Relaxed structures from a DFT study of interstitial H in amorphous In-Hf-Zn oxide (In:Hf:Zn = 3:1:2)

They can include metastable forms and reference structures, such as a clean host or a free molecule. Learned potentials proposed many of the starting structures, and made any amorphous part.

A periodic cell (HHf10In30O85Zn20, charge +1), relaxed in r2SCAN:
146
Lattice="12.2033 0 0 0 12.2033 0 0 0 12.2033" pbc="T T T"
O 6.573 8.247 0.351
O 11.571 11.021 0.414
In 10.018 5.392 0.606
O 8.39 1.357 0.777
Zn 3.102 2.027 0.795
O 2.915 5.423 0.979
O 2.213 12.12 1.156
In 12.185 3.081 1.26
O 8.189 6.157 1.309
O 1.115 8.794 1.325
O 5.177 1.973 1.433
Hf 0.887 6.305 1.419
In 6.61 0.374 1.486
In 8.331 8.35 1.533
In 5.251 9.173 1.531
O 7.655 10.632 1.553
O 5.655 5.57 1.771
O 11.2 6.809 1.919
Zn 8.931 2.623 2.045
O 10.366 3.856 2.037
H 11.548 0.643 2.145
In 11.653 9.874 2.212
O 5.022 11.102 2.271
O 12.117 1.359 2.505
O 0.66 4.595 2.578
O 2.645 2.252 2.671
Hf 3.915 5.925 2.691
Zn 2.378 8.889 2.781
O 9.752 9.149 2.802
O 7.504 3.635 2.889
O 4.183 8.017 2.856
O 1.954 6.862 3.138
O 10.751 11.659 3.082
In 2.106 0.269 3.185
Zn 4.512 2.223 3.311
Hf 7.22 5.643 3.254
O 7.325 7.736 3.342
In 8.739 11.151 3.291
O 7.297 0.782 3.487
Zn 1.776 3.597 3.817
O 2.864 10.381 3.912
O 3.535 4.415 4.006
In 10.367 7.454 3.964
O 9.148 5.728 4.147
O 9.66 2.289 4.168
In 10.837 4.292 4.185
O 12.11 9.065 4.176
O 5.397 6.062 4.285
Hf 4.956 10.987 4.298
O 3.901 0.519 4.387
O 7.096 10.545 4.442
Hf 11.184 0.898 4.573
Hf 7.509 2.471 4.564
O 0.839 0.015 4.796
O 0.192 2.846 4.752
Zn 0.976 7.379 4.785
O 5.434 2.564 5.017
O 11.711 6.202 5.12
Zn 3.982 7.705 5.106
O 7.035 4.468 5.295
In 7.275 8.605 5.25
O 9.658 11.69 5.353
O 5.072 9.23 5.455
Zn 10.736 10 5.549
Hf 4.934 4.526 5.568
O 9.458 8.519 5.651
In 1.644 10.462 5.716
O 2.203 8.373 5.931
O 5.626 11.866 6.153
In 7.758 11.825 6.326
O 8.059 1.789 6.434
O 10.202 4.205 6.355
O 3.763 6.197 6.373
In 4.117 1.107 6.503
O 3.012 2.903 6.502
In 8.388 5.334 6.612
O 11.382 1.292 6.708
O 7.147 7.062 6.724
In 0.884 2.591 6.772
O 12.106 10.319 6.844
Zn 9.852 2.47 7.093
O 3.068 11.331 7.066
O 1.067 4.601 7.19
O 7.442 9.842 7.198
In 11.537 5.716 7.268
In 5.243 10.152 7.436
Zn 5.431 6.699 7.536
Zn 8.942 8.265 7.586
O 5.178 4.638 7.73
In 2.487 7.733 7.915
In 2.986 4.546 7.989
O 9.609 6.438 7.979
O 0.265 7.35 8.307
O 4.66 8.288 8.302
O 7.32 0.079 8.449
O 7.905 4.06 8.372
O 4.394 1.441 8.545
Zn 7.748 2.055 8.48
Zn 11.423 0.736 8.65
In 12.033 9.467 8.674
O 0.951 1.883 8.917
Zn 8.184 10.643 9.037
Zn 2.742 11.091 8.978
O 9.749 1.872 9.053
O 9.775 9.386 9.071
O 2.935 6.234 9.206
O 1.981 9.289 9.215
Zn 6.266 4.57 9.4
O 11.432 4.796 9.371
O 4.719 10.781 9.411
Zn 2.919 1.965 9.693
In 9.256 5.025 9.723
In 5.72 0.441 9.841
O 11.705 11.434 9.754
O 2.505 3.883 10.054
O 7.173 9.347 10.149
O 7.388 6.165 10.235
In 0.341 3.355 10.412
In 12.007 6.681 10.354
In 5.16 8.835 10.366
O 7.027 2.061 10.475
Zn 8.538 7.895 10.495
O 11.933 8.843 10.761
O 2.118 11.366 10.825
O 8.988 11.761 10.851
O 10.008 6.589 11.009
Hf 9.145 1.752 11.124
O 5.192 4.445 11.093
Hf 3.274 5.588 11.114
Hf 10.481 10.366 11.068
O 4.635 7.003 11.188
O 4.014 1.403 11.252
O 9.207 3.784 11.445
In 1.744 9.148 11.453
O 11.192 1.79 11.557
O 1.568 6.91 11.557
In 0.616 0.313 11.762
Zn 5.581 2.688 11.809
Zn 7.604 10.519 11.77
O 5.946 11.703 11.801
O 9.243 9.09 11.988
O 1.408 2.33 12.071
O 12.145 4.891 12.145
In 6.41 6.1 12.098
O 3.857 9.491 12.072
In 3.825 11.61 12.127

A periodic cell (HHf10In30O85Zn20, charge +1), relaxed in HSE06:
146
Lattice="12.2033 0 0 0 12.2033 0 0 0 12.2033" pbc="T T T"
O 6.555 8.267 0.397
O 11.579 11.015 0.404
In 10.029 5.404 0.622
O 8.381 1.375 0.769
Zn 3.096 2.016 0.815
O 2.941 5.459 0.959
O 2.244 12.133 1.165
In 12.186 3.09 1.275
O 8.199 6.181 1.3
O 1.114 8.822 1.318
O 5.182 1.963 1.431
Hf 0.899 6.286 1.411
In 6.614 0.375 1.483
In 8.309 8.382 1.547
In 5.172 9.17 1.498
O 7.695 10.679 1.554
O 5.669 5.58 1.753
O 11.22 6.799 1.917
Zn 8.927 2.642 2.037
O 10.379 3.863 2.046
H 11.526 0.644 2.162
In 11.638 9.867 2.201
O 5.048 11.073 2.285
O 12.1 1.364 2.497
O 0.711 4.586 2.547
O 2.649 2.23 2.697
Hf 3.934 5.925 2.687
Zn 2.351 8.877 2.798
O 9.755 9.144 2.799
O 7.503 3.634 2.901
O 4.175 8.012 2.858
O 1.959 6.858 3.136
O 10.755 11.654 3.082
In 2.139 0.252 3.199
Hf 7.248 5.651 3.23
Zn 4.522 2.22 3.313
In 8.744 11.171 3.297
O 7.362 7.734 3.367
O 7.306 0.788 3.482
Zn 1.784 3.593 3.82
O 2.869 10.373 3.923
O 3.555 4.413 4
In 10.366 7.445 3.951
O 9.171 5.719 4.108
O 12.107 9.042 4.144
O 9.662 2.289 4.184
In 10.808 4.281 4.214
O 5.43 6.042 4.252
Hf 4.979 10.98 4.304
O 3.92 0.507 4.396
O 7.117 10.551 4.459
Hf 11.197 0.899 4.57
Hf 7.514 2.471 4.571
O 0.184 2.861 4.757
Zn 0.965 7.364 4.783
O 0.842 12.2 4.774
O 5.442 2.573 5.02
O 11.695 6.195 5.13
Zn 3.962 7.733 5.108
O 7.061 4.463 5.31
In 7.291 8.606 5.255
O 9.663 11.692 5.354
O 5.089 9.23 5.455
Zn 10.743 9.993 5.522
Hf 4.962 4.542 5.55
O 9.464 8.512 5.644
In 1.652 10.462 5.722
O 2.191 8.365 5.945
O 5.628 11.865 6.162
O 3.788 6.196 6.334
In 7.761 11.818 6.331
O 8.055 1.772 6.44
O 10.183 4.208 6.37
In 4.112 1.096 6.51
O 2.986 2.871 6.533
O 11.399 1.298 6.703
In 8.367 5.316 6.662
O 7.152 7.061 6.726
In 0.873 2.604 6.783
O 12.118 10.263 6.823
Zn 9.853 2.454 7.081
O 3.059 11.333 7.061
O 1.064 4.608 7.188
O 7.434 9.845 7.195
In 11.531 5.71 7.274
In 5.249 10.161 7.43
Zn 5.416 6.721 7.519
Zn 8.953 8.243 7.571
O 5.173 4.654 7.725
In 2.465 7.753 7.929
In 2.985 4.56 7.965
O 9.61 6.417 7.99
O 0.255 7.346 8.315
O 4.641 8.314 8.284
O 7.905 4.062 8.404
O 7.313 0.062 8.452
O 4.389 1.418 8.548
Zn 7.748 2.044 8.485
Zn 11.425 0.757 8.678
In 12.01 9.46 8.667
O 0.937 1.905 8.927
O 9.739 1.871 9.048
Zn 8.162 10.615 9.041
Zn 2.734 11.084 8.977
O 9.748 9.344 9.083
O 2.962 6.243 9.175
O 1.957 9.295 9.222
Zn 6.262 4.589 9.404
O 11.439 4.795 9.382
O 4.711 10.788 9.401
Zn 2.927 1.993 9.691
In 9.266 5.018 9.748
O 11.662 11.39 9.702
In 5.723 0.438 9.837
O 2.499 3.907 10.04
O 7.145 9.342 10.169
O 7.405 6.166 10.259
In 5.14 8.85 10.34
In 0.344 3.359 10.426
In 12.001 6.68 10.351
O 7.024 2.047 10.472
Zn 8.553 7.897 10.503
O 11.922 8.837 10.754
O 2.081 11.381 10.829
O 8.985 11.753 10.853
O 10.023 6.574 11.022
Hf 9.149 1.746 11.123
O 5.189 4.46 11.094
Hf 3.284 5.604 11.096
Hf 10.477 10.364 11.061
O 4.647 7.025 11.167
O 4.004 1.413 11.254
O 11.201 1.76 11.526
O 9.229 3.775 11.453
O 1.562 6.909 11.535
In 1.712 9.156 11.452
In 0.621 0.325 11.817
Zn 5.578 2.691 11.804
Zn 7.595 10.521 11.777
O 5.923 11.708 11.803
O 9.231 9.092 11.993
O 3.828 9.506 12.038
O 1.396 2.336 12.091
O 12.15 4.879 12.148
In 6.408 6.133 12.096
In 3.809 11.621 12.085

A periodic cell (Hf10In30O85Zn20), relaxed in r2SCAN:
145
Lattice="12.2033 0 0 0 12.2033 0 0 0 12.2033" pbc="T T T"
O 6.568 8.203 0.33
O 11.559 10.949 0.372
In 10.044 5.344 0.594
O 8.4 1.334 0.754
Zn 3.152 2.081 0.772
O 2.907 5.455 0.983
O 2.272 12.133 1.209
O 8.197 6.112 1.273
O 1.107 8.795 1.309
O 5.194 1.994 1.393
In 0.102 3.108 1.442
Hf 0.885 6.363 1.424
In 6.604 0.376 1.452
In 8.355 8.286 1.465
In 5.34 9.252 1.51
O 7.571 10.582 1.528
O 5.657 5.549 1.754
O 11.183 6.832 1.892
Zn 8.981 2.582 2.029
O 10.403 3.837 2.043
In 11.628 9.872 2.201
O 4.982 11.156 2.249
O 0.038 1.337 2.523
O 2.692 2.385 2.643
O 0.662 4.712 2.67
Hf 3.937 5.986 2.674
Zn 2.417 8.932 2.727
O 7.531 3.623 2.847
O 4.228 8.067 2.789
O 9.717 9.134 2.751
O 1.981 6.939 3.139
O 10.714 11.599 3.075
In 2.006 0.437 3.187
Hf 7.233 5.63 3.225
Zn 4.535 2.219 3.279
O 7.352 7.715 3.307
In 8.694 11.106 3.273
O 7.277 0.778 3.454
Zn 1.802 3.678 3.881
O 2.845 10.372 3.925
O 3.524 4.518 4.03
In 10.335 7.47 3.956
O 9.65 2.285 4.139
O 9.156 5.721 4.114
O 12.052 9.042 4.147
In 10.845 4.319 4.19
O 5.424 6.096 4.268
Hf 4.871 10.997 4.266
O 3.842 0.554 4.362
Hf 11.221 0.908 4.36
O 7.006 10.521 4.38
Hf 7.506 2.467 4.52
O 0.207 2.895 4.734
O 0.835 0.027 4.841
Zn 0.942 7.402 4.763
O 5.422 2.595 4.972
O 11.684 6.224 5.136
Zn 3.915 7.727 5.113
In 7.204 8.595 5.214
O 7.042 4.472 5.256
O 9.564 11.672 5.302
O 5.021 9.232 5.449
Hf 4.938 4.56 5.543
Zn 10.669 10.037 5.506
O 9.393 8.529 5.617
In 1.616 10.468 5.71
O 2.16 8.374 5.943
O 5.566 11.875 6.116
O 10.183 4.178 6.339
In 7.698 11.814 6.284
O 8.012 1.788 6.402
O 3.766 6.218 6.367
In 4.077 1.116 6.487
O 2.979 2.9 6.471
O 11.373 1.27 6.645
In 8.37 5.297 6.613
O 7.139 7.053 6.724
In 0.844 2.563 6.754
O 12.064 10.233 6.783
Zn 9.839 2.395 6.994
O 3.026 11.334 7.087
O 1.057 4.581 7.169
O 7.35 9.84 7.158
In 11.525 5.678 7.266
In 5.158 10.173 7.423
Zn 5.411 6.716 7.531
Zn 8.879 8.206 7.529
O 5.159 4.638 7.709
In 2.459 7.726 7.921
In 2.965 4.513 7.987
O 9.601 6.395 7.964
O 0.254 7.304 8.307
O 4.62 8.296 8.298
O 7.286 0.058 8.419
O 7.878 4.045 8.365
O 4.377 1.467 8.526
Zn 7.747 2.037 8.452
Zn 11.412 0.712 8.607
In 11.961 9.395 8.614
O 0.938 1.863 8.893
O 9.721 1.851 9.007
O 9.669 9.273 9.042
Zn 8.121 10.589 8.977
Zn 2.646 11.112 9.009
O 2.915 6.21 9.19
O 1.933 9.293 9.206
Zn 6.245 4.574 9.375
O 11.434 4.754 9.387
O 4.639 10.802 9.412
O 11.572 11.309 9.569
Zn 2.874 1.94 9.673
In 9.249 4.991 9.716
In 5.697 0.438 9.812
O 2.476 3.865 10.062
O 7.108 9.345 10.131
O 7.383 6.151 10.209
In 11.997 6.641 10.361
Zn 8.537 7.89 10.426
In 5.106 8.84 10.361
O 7.021 2.039 10.452
In 0.3 3.287 10.457
O 11.886 8.801 10.727
O 8.961 11.741 10.823
O 1.994 11.387 10.878
O 9.995 6.551 11.004
Hf 10.476 10.361 11.007
Hf 9.162 1.706 11.086
O 5.177 4.436 11.071
Hf 3.242 5.582 11.109
O 3.986 1.399 11.228
O 4.615 6.985 11.159
O 11.207 1.685 11.428
O 9.235 3.739 11.428
In 1.684 9.177 11.431
O 1.559 6.921 11.542
Zn 7.593 10.506 11.732
Zn 5.604 2.682 11.767
O 5.925 11.704 11.776
O 9.209 9.085 11.925
In 0.593 0.355 12.088
O 1.397 2.365 12.138
In 6.394 6.086 12.071
O 3.844 9.497 12.063
In 3.793 11.608 12.086
O 12.169 4.883 12.191

A periodic cell (HHf10In30O85Zn20, charge -1), relaxed in r2SCAN:
146
Lattice="12.2033 0 0 0 12.2033 0 0 0 12.2033" pbc="T T T"
O 6.585 8.344 0.373
O 11.55 10.826 0.446
In 10.129 5.514 0.633
O 8.294 1.368 0.66
Zn 3.114 2.041 0.776
O 3.031 5.366 0.932
O 1.403 8.581 1.167
O 2.28 12.083 1.152
Hf 1.059 6.187 1.309
O 8.276 6.279 1.306
In 6.557 0.412 1.434
O 5.153 2.043 1.389
In 12.128 2.971 1.377
Zn 8.718 3.001 1.47
In 5.17 9.187 1.51
O 7.727 10.687 1.477
O 11.391 7.01 1.606
In 8.328 8.448 1.58
O 5.774 5.675 1.75
In 11.675 9.171 1.793
O 10.329 3.91 1.99
O 5.113 11.112 2.296
O 12.044 1.197 2.496
O 2.566 2.294 2.626
O 0.585 4.602 2.6
Hf 4.02 5.928 2.67
O 7.591 3.793 2.774
O 9.827 9.265 2.822
O 4.167 8.025 2.854
Zn 2.303 8.852 2.858
In 2.026 0.301 3.148
O 2.051 6.705 3.076
In 8.677 11.21 3.203
O 7.437 0.857 3.325
Zn 4.442 2.328 3.267
Hf 7.318 5.773 3.277
O 7.326 7.882 3.393
Zn 1.816 3.683 3.841
O 0.181 8.822 3.821
O 3.62 4.406 3.924
O 2.883 10.4 3.87
O 9.3 5.965 4.024
In 10.851 4.406 4.158
O 3.83 0.602 4.33
O 9.759 2.471 4.262
O 5.459 6.096 4.262
In 10.464 7.729 4.266
Hf 4.883 11.056 4.296
Hf 11.367 1.141 4.417
Hf 7.652 2.536 4.39
O 7.137 10.724 4.536
O 10.087 11.766 4.529
O 5.611 2.665 4.744
Zn 1.108 7.191 4.711
O 0.752 12.057 4.695
O 0.292 2.945 4.81
Zn 4.066 7.686 5.056
O 7.207 4.543 5.221
O 11.754 6.227 5.196
In 7.226 8.737 5.329
O 5.053 9.28 5.38
Hf 5.041 4.488 5.566
In 1.568 10.343 5.611
O 2.238 8.295 5.844
O 9.411 8.748 5.761
Zn 10.389 10.493 5.997
O 5.456 11.966 6.133
O 7.993 1.823 6.34
O 10.218 4.225 6.339
O 3.57 3.254 6.387
O 3.843 6.223 6.353
In 7.586 11.908 6.403
H 2.001 1.098 6.489
In 3.904 1.159 6.475
O 11.319 1.268 6.628
In 8.396 5.295 6.716
O 12.073 9.977 6.712
O 7.27 7.112 6.765
In 0.869 2.403 6.942
Zn 9.803 2.436 6.919
O 3.003 11.077 7.064
O 1.154 4.42 7.239
O 7.133 9.865 7.215
In 11.621 5.567 7.296
In 5.033 10.229 7.42
O 9.41 11.425 7.378
Zn 5.507 6.758 7.535
Zn 8.947 8.147 7.614
O 5.397 4.774 7.731
In 2.56 7.676 7.834
In 3.115 4.496 7.989
O 9.7 6.361 8.005
Zn 10.788 0.284 8.339
O 0.358 7.204 8.3
O 4.664 8.312 8.281
Zn 7.704 2.049 8.447
O 7.971 4.034 8.421
O 7.128 0.151 8.484
O 4.252 1.425 8.511
In 12.019 9.296 8.62
Zn 8.212 10.624 8.833
O 9.666 1.854 9.011
Zn 2.582 11.075 8.971
O 0.984 1.851 9.052
O 3.08 6.201 9.14
O 9.762 9.115 9.154
O 1.976 9.2 9.166
Zn 6.342 4.601 9.426
O 11.46 4.685 9.395
O 4.576 10.818 9.476
O 11.599 11.24 9.549
Zn 2.83 1.921 9.709
In 5.618 0.496 9.829
In 9.317 4.956 9.781
O 2.587 3.884 10.094
O 7.216 9.409 10.124
O 7.487 6.196 10.241
In 12.075 6.575 10.332
In 5.213 8.881 10.312
O 6.986 2.097 10.456
In 0.342 3.248 10.48
Zn 8.629 7.901 10.454
O 11.982 8.742 10.768
O 1.965 11.318 10.834
O 9.042 11.722 10.821
Hf 9.158 1.657 11.039
O 10.09 6.53 10.991
Hf 10.504 10.281 10.992
O 5.29 4.485 11.104
Hf 3.384 5.56 11.053
O 4.718 7.038 11.139
O 3.985 1.403 11.231
In 1.824 9.056 11.335
O 1.659 6.78 11.444
O 9.191 3.732 11.539
O 11.147 1.673 11.596
Zn 7.599 10.552 11.699
Zn 5.62 2.714 11.79
O 5.917 11.712 11.786
In 0.565 0.255 12.025
O 9.305 9.024 12.014
O 3.885 9.49 12.009
In 3.774 11.588 11.978
In 6.49 6.201 12.085
O 1.362 2.277 12.151
O 0.008 4.804 12.159

A periodic cell (HHf10In30O85Zn20, charge -1), relaxed in HSE06:
146
Lattice="12.2033 0 0 0 12.2033 0 0 0 12.2033" pbc="T T T"
O 6.561 8.35 0.423
O 11.567 10.799 0.446
O 8.283 1.368 0.713
In 10.133 5.541 0.659
Zn 3.118 2.019 0.788
O 3.05 5.4 0.914
O 1.397 8.594 1.16
O 2.335 12.089 1.156
In 12.102 2.995 1.335
Hf 1.071 6.179 1.294
O 8.275 6.301 1.309
In 6.547 0.404 1.436
O 5.155 2.039 1.393
Zn 8.692 3.062 1.425
In 5.11 9.207 1.484
O 7.741 10.697 1.498
O 11.41 7.007 1.586
In 8.306 8.468 1.6
O 5.785 5.682 1.754
In 11.664 9.148 1.793
O 10.329 3.926 2.011
O 5.139 11.091 2.324
O 12.03 1.189 2.403
O 0.609 4.59 2.562
O 2.58 2.255 2.651
Hf 4.029 5.934 2.668
O 7.589 3.798 2.784
O 4.159 8.029 2.842
O 9.829 9.246 2.821
Zn 2.284 8.839 2.867
O 2.055 6.697 3.074
In 2.139 0.251 3.16
In 8.668 11.221 3.218
O 7.4 0.846 3.344
Zn 4.458 2.353 3.264
Hf 7.331 5.795 3.279
O 7.357 7.885 3.442
Zn 1.816 3.669 3.807
O 0.176 8.805 3.805
O 3.631 4.402 3.913
O 2.9 10.394 3.886
O 9.325 5.97 3.969
In 10.842 4.42 4.149
O 3.886 0.596 4.346
Hf 11.431 1.12 4.323
O 9.758 2.444 4.321
O 5.458 6.107 4.256
In 10.452 7.728 4.27
Hf 4.926 11.045 4.317
Hf 7.614 2.537 4.371
O 10.149 11.753 4.456
O 7.159 10.726 4.574
O 0.794 12.058 4.648
Zn 1.097 7.188 4.709
O 5.609 2.682 4.761
O 0.267 2.94 4.77
Zn 4.061 7.697 5.058
O 7.215 4.56 5.227
O 11.741 6.231 5.2
In 7.237 8.739 5.367
O 5.065 9.278 5.393
Hf 5.046 4.518 5.575
In 1.58 10.348 5.62
O 9.421 8.746 5.769
O 2.233 8.293 5.851
Zn 10.4 10.51 5.974
O 5.445 11.964 6.164
O 7.955 1.811 6.333
O 10.195 4.258 6.307
O 3.845 6.222 6.346
H 2.02 1.135 6.434
O 3.601 3.277 6.414
In 7.556 11.902 6.439
In 3.925 1.191 6.476
Zn 9.813 2.392 6.525
O 11.335 1.241 6.6
O 12.082 9.971 6.694
In 8.362 5.259 6.776
O 7.285 7.108 6.785
In 0.849 2.387 6.946
O 2.982 11.072 7.073
O 1.131 4.401 7.21
O 7.087 9.871 7.232
In 11.607 5.552 7.296
O 9.39 11.418 7.341
In 4.998 10.243 7.431
Zn 5.501 6.787 7.547
Zn 8.991 8.098 7.606
O 5.418 4.813 7.734
In 2.536 7.708 7.844
In 3.085 4.538 7.961
O 9.702 6.317 8.024
Zn 10.727 0.31 8.334
O 0.334 7.203 8.295
O 4.633 8.337 8.281
O 7.156 0.144 8.513
O 4.258 1.396 8.508
Zn 7.823 2.029 8.455
O 7.982 4.023 8.471
In 11.995 9.297 8.604
Zn 8.196 10.579 8.822
O 1.01 1.869 9.036
Zn 2.55 11.085 8.983
O 9.684 1.813 9.119
O 3.066 6.222 9.119
O 9.729 9.098 9.155
O 1.941 9.213 9.17
Zn 6.344 4.607 9.441
O 11.471 4.673 9.409
O 4.554 10.841 9.493
O 11.543 11.207 9.508
Zn 2.859 1.96 9.703
In 5.642 0.511 9.827
In 9.332 4.924 9.821
O 2.59 3.912 10.063
O 7.189 9.399 10.149
O 7.503 6.18 10.281
In 12.072 6.567 10.323
In 5.193 8.898 10.302
O 6.997 2.079 10.488
In 0.348 3.227 10.474
Zn 8.626 7.886 10.477
O 11.965 8.728 10.75
O 1.909 11.325 10.858
O 9.051 11.708 10.881
Hf 3.387 5.578 11.035
O 10.105 6.506 11.001
Hf 10.505 10.269 10.993
Hf 9.165 1.627 11.092
O 5.279 4.495 11.113
O 4.729 7.05 11.111
O 3.995 1.407 11.224
In 1.783 9.075 11.336
O 1.65 6.782 11.43
O 9.184 3.728 11.593
O 11.163 1.686 11.652
Zn 7.593 10.545 11.715
Zn 5.627 2.719 11.793
O 5.9 11.707 11.798
In 3.757 11.591 11.9
O 9.293 9.019 12.022
O 3.857 9.499 11.983
In 0.56 0.269 12.148
In 6.477 6.225 12.094
O 1.374 2.281 12.151
O 0.008 4.799 12.154

A periodic cell (HHf10In30O85Zn20, charge +1), relaxed in r2SCAN:
146
Lattice="12.2033 0 0 0 12.2033 0 0 0 12.2033" pbc="T T T"
O 6.587 8.357 0.392
In 10.094 5.463 0.627
O 11.489 10.916 0.629
O 8.247 1.392 0.68
Zn 2.965 1.927 0.79
O 3.044 5.396 0.891
O 1.396 8.585 1.189
H 11.484 11.721 1.191
O 2.364 12.137 1.162
In 12.013 2.737 1.26
Hf 1.048 6.089 1.278
O 8.255 6.25 1.321
In 6.553 0.385 1.493
O 5.15 1.993 1.459
In 5.078 9.066 1.51
O 7.8 10.731 1.503
Zn 8.71 2.916 1.632
O 11.381 6.932 1.648
In 8.297 8.446 1.627
O 5.737 5.679 1.738
In 11.655 9.062 1.811
O 10.329 3.856 1.996
O 0.653 4.41 2.342
O 5.166 10.984 2.315
O 11.904 1.055 2.52
O 2.551 2.215 2.662
Hf 3.971 5.866 2.677
O 7.509 3.723 2.845
O 4.077 7.961 2.905
Zn 2.224 8.826 2.915
O 9.828 9.216 2.864
O 1.99 6.565 3.105
In 2.073 0.21 3.153
Hf 7.296 5.738 3.241
Zn 4.441 2.269 3.311
In 8.714 11.186 3.252
O 7.388 0.814 3.419
O 7.286 7.841 3.393
Zn 1.774 3.634 3.738
O 0.203 8.809 3.845
O 3.643 4.3 3.943
O 2.872 10.372 3.913
O 9.254 5.926 4.042
In 10.764 4.371 4.194
O 5.448 6.058 4.24
O 3.911 0.528 4.338
O 9.701 2.433 4.311
In 10.454 7.679 4.278
Hf 4.933 10.986 4.296
Hf 11.363 1.128 4.446
Hf 7.601 2.485 4.49
O 7.207 10.641 4.581
O 10.141 11.723 4.583
Zn 1.114 7.179 4.742
O 0.221 3.013 4.773
O 0.897 0.058 4.856
O 5.497 2.562 5.016
Zn 4.019 7.676 5.081
O 7.15 4.5 5.235
O 11.739 6.212 5.199
In 7.235 8.651 5.331
O 5.07 9.229 5.414
Hf 5.061 4.52 5.519
In 1.616 10.415 5.675
O 9.429 8.689 5.795
O 2.225 8.309 5.906
Zn 10.425 10.402 6.017
O 5.58 11.866 6.142
O 3.778 6.111 6.285
O 8.035 1.78 6.395
O 10.158 4.285 6.378
In 7.686 11.842 6.418
In 4.113 1.123 6.452
O 2.92 2.839 6.49
O 11.38 1.349 6.694
In 8.336 5.347 6.716
O 7.078 7.025 6.718
O 12.133 10.119 6.81
In 0.857 2.539 6.864
Zn 9.815 2.506 7.002
O 3.063 11.275 7.031
In 11.513 5.703 7.327
O 7.278 9.743 7.285
O 1.024 4.522 7.385
In 5.156 10.184 7.426
O 9.478 11.384 7.409
Zn 5.371 6.675 7.581
O 5.245 4.586 7.67
Zn 8.817 8.29 7.691
In 3.042 4.531 7.877
In 2.484 7.723 7.901
O 9.577 6.495 8.014
Zn 10.739 0.333 8.323
O 4.638 8.317 8.272
Zn 7.674 2.047 8.429
O 7.904 4.057 8.399
O 0.294 7.303 8.375
O 7.145 0.126 8.487
O 4.383 1.478 8.492
In 12.024 9.402 8.702
Zn 8.251 10.722 8.947
Zn 2.73 11.084 8.925
O 9.637 1.876 9.025
O 3.192 6.224 9.071
O 1.019 1.837 9.164
O 1.966 9.275 9.185
O 9.839 9.246 9.267
Zn 6.263 4.45 9.415
O 11.351 4.802 9.367
O 4.679 10.803 9.434
Zn 2.982 2.037 9.665
O 11.615 11.433 9.685
In 9.227 5.03 9.774
In 5.654 0.501 9.863
O 2.591 3.953 10.009
O 7.418 6.215 10.218
O 7.256 9.4 10.162
In 5.241 8.881 10.304
O 6.951 2.159 10.447
In 0.483 3.563 10.376
In 11.987 6.689 10.406
Zn 8.594 7.925 10.515
O 2.087 11.377 10.748
O 8.982 11.738 10.833
O 11.996 8.896 10.885
In 0.552 0.558 10.959
Hf 3.405 5.618 11.023
O 10.007 6.599 11.026
Hf 9.081 1.754 11.061
O 5.252 4.475 11.099
Hf 10.421 10.326 11.067
O 4.001 1.444 11.241
O 4.728 7.072 11.16
O 1.672 6.824 11.386
In 1.859 9.086 11.376
O 9.162 3.787 11.52
O 11.043 1.644 11.666
Zn 7.544 10.547 11.759
O 5.92 11.728 11.808
Zn 5.546 2.718 11.871
O 1.308 2.332 11.999
O 12.154 4.926 12.022
O 3.89 9.504 11.985
In 3.799 11.613 12.036
In 6.489 6.179 12.079
O 9.346 9.043 12.109
